DFT results

formula & symmetry & case & method & remark & formation energy [eV] & expt. \\
\hline
monoclinic Zn4SSeTe2 & Cm & neutral tellurium-on-sulfur antisite defect, 32-atom cell, μi = μi(pure element) & r²SCAN & - & 0.8 & - \\
Sn3PbSe4 & Pm-3m & neutral Pb-on-Se antisite (next to 6 Sn), 32-atom cell, from the pure elements & GGA-PBEsol & - & 1.9 & - \\
trigonal Zn3CdTe4 & P3m1 & neutral interstitial cadmium, 32-atom cell, μi = μi(pure element) & GGA-PBEsol & - & 1.8 & - \\
Ge3Si5 & R3m & neutral Ge vacancy (site 3 of 3), 32-atom cell, Si-rich & PW91 & doubtful: it includes the strain energy of another functional's geometry & 3.1 & - \\
fcc Pd & - & neutral vacancy, 27-atom cell, μi = μi(pure element) & GGA-PBEsol & - & 1.5 & Pd (fcc, Fm-3m): vacancy formation energy = 1.85 eV \\
tetragonal Al5P3Sb2 & I-4m2 & neutral antimony-site vacancy, 30-atom cell, μi = μi(pure element) & GGA-PBEsol & - & 2.5 & - \\
Ti2CN & R-3m & neutral Ti vacancy (next to 6 C), 32-atom cell, from the pure elements & PET-MAD-S 1.6 (machine-learned potential) & - & 8.1 & - \\
CuAu-type InCuSe2 & - & neutral oxygen interstitial, 32-atom cell, μi = μi(pure element) & GGA-PBE & - & 0.0 & - \\
wurtzite SnC & - & neutral carbon-site vacancy, 36-atom host supercell, Sn-rich regime & LDA & doubtful: it includes the strain energy of another functional's geometry & 2.4 & - \\
monoclinic SnGeSiN4 & P2_1/m & neutral silicon-on-germanium antisite defect, 28-atom cell, μi = μi(pure element) & r²SCAN & doubtful: it includes the strain energy of another functional's geometry & -2.6 & - \\
NiAs-type SnPt & P6_3/mmc & neutral tin-site vacancy, 32-atom host supercell, Sn-rich regime & PET-OMAD-S (machine-learned potential) & - & 2.7 & - \\
Ag3As & P63/mmc & neutral Ag interstitial, 24-atom cell, Ag-rich & LDA & doubtful: it includes the strain energy of another functional's geometry & 0.4 & - \\